First-principles data

Pd2BiAs in P-6m2
functional: DFT-PBE
elastic constant C13: 94.71 GPa
elastic constant C33: 113.2 GPa
elastic constant C44: 23.52 GPa
Poisson's ratio (Hill average): 0.436
longitudinal speed of sound in a polycrystal: 3.460 km/s
transverse speed of sound in a polycrystal: 1.164 km/s

ordered InSe0.25S0.75 in P3m1
functional: PBE+D3(BJ)
elastic constant C13: 13.21 GPa
elastic constant C33: 37.86 GPa
elastic constant C44: 9.61 GPa
Poisson's ratio (Hill average): 0.272

YLuO3 in P3m1
functional: DFT-PBE
elastic constant C13: 95.64 GPa
elastic constant C33: 180.3 GPa
elastic constant C44: 80.25 GPa
Poisson's ratio (Hill average): 0.374
longitudinal speed of sound in a polycrystal: 5.054 km/s
transverse speed of sound in a polycrystal: 2.270 km/s

HfGeN2 in P4/mmm
functional: DFT-PBEsol
elastic constant C13: 110.3 GPa
elastic constant C33: 388.3 GPa
elastic constant C44: 46.91 GPa
Poisson's ratio (Hill average): 0.321
longitudinal speed of sound in a polycrystal: 5.614 km/s
transverse speed of sound in a polycrystal: 2.882 km/s

ordered LiTa0.5Nb0.5O3 in P4/m
functional: DFT-PBEsol
elastic constant C13: 52.91 GPa
elastic constant C33: 501.7 GPa
elastic constant C44: 68.85 GPa
Poisson's ratio (Hill average): 0.229
longitudinal speed of sound in a polycrystal: 7.192 km/s
transverse speed of sound in a polycrystal: 4.266 km/s

MoSeTe in P-6m2
functional: DFT (LDA)
elastic constant C13: 14.74 GPa
elastic constant C33: 55.43 GPa
elastic constant C44: 23.85 GPa
Poisson's ratio (Hill average): 0.194

ordered Hg0.5Zn0.5S in P3m1
functional: DFT-PBE
elastic constant C13: 39.65 GPa
elastic constant C33: 115.0 GPa
elastic constant C44: 19.30 GPa
Poisson's ratio (Hill average): 0.334
longitudinal speed of sound in a polycrystal: 3.841 km/s
transverse speed of sound in a polycrystal: 1.916 km/s

NaGaS2 in I4/mcm
functional: DFT-PBEsol
elastic constant C13: 10.83 GPa
elastic constant C33: 133.1 GPa
elastic constant C44: 14.03 GPa
Poisson's ratio (Hill average): 0.283
longitudinal speed of sound in a polycrystal: 4.286 km/s
transverse speed of sound in a polycrystal: 2.357 km/s

ordered NaCl0.75Br0.25 in I4/mmm
functional: DFT-PBE
elastic constant C13: 11.46 GPa
elastic constant C33: 46.89 GPa
elastic constant C44: 11.52 GPa
Poisson's ratio (Hill average): 0.253
longitudinal speed of sound in a polycrystal: 4.145 km/s
transverse speed of sound in a polycrystal: 2.382 km/s

ZrGeN2 in P4/mmm
functional: DFT-PBEsol
elastic constant C13: 111.6 GPa
elastic constant C33: 359.4 GPa
elastic constant C44: 45.99 GPa
Poisson's ratio (Hill average): 0.320
longitudinal speed of sound in a polycrystal: 6.735 km/s
transverse speed of sound in a polycrystal: 3.466 km/s

SiHfCN in P4/mmm
functional: DFT-PBE
elastic constant C13: 119.6 GPa
elastic constant C33: 447.2 GPa
elastic constant C44: 75.92 GPa
Poisson's ratio (Hill average): 0.260
longitudinal speed of sound in a polycrystal: 6.338 km/s
transverse speed of sound in a polycrystal: 3.609 km/s

LuAl3O6 in R3
functional: DFT-PBEsol
elastic constant C13: 102.8 GPa
elastic constant C33: 313.5 GPa
elastic constant C44: 103.6 GPa
Poisson's ratio (Hill average): 0.273
longitudinal speed of sound in a polycrystal: 7.510 km/s
transverse speed of sound in a polycrystal: 4.199 km/s

1T-tantalum(IV) selenide in P-3m1
functional: PBE+D3(BJ)
elastic constant C13: 17.10 GPa
elastic constant C33: 61.56 GPa
elastic constant C44: 22.22 GPa
Poisson's ratio (Hill average): 0.201

MoAsBr in R3m
functional: DFT (LDA)
elastic constant C13: 25.36 GPa
elastic constant C33: 67.77 GPa
elastic constant C44: 24.87 GPa
Poisson's ratio (Hill average): 0.228

InGaS2 in P-6m2
functional: PBE+D3(BJ)
elastic constant C13: 11.60 GPa
elastic constant C33: 40.10 GPa
elastic constant C44: 9.98 GPa
Poisson's ratio (Hill average): 0.257

Al2AsBi in P-4m2
functional: DFT (r2SCAN)
elastic constant C13: 41.81 GPa
elastic constant C33: 89.42 GPa
elastic constant C44: 42.43 GPa
Poisson's ratio (Hill average): 0.255
longitudinal speed of sound in a polycrystal: 4.471 km/s
transverse speed of sound in a polycrystal: 2.565 km/s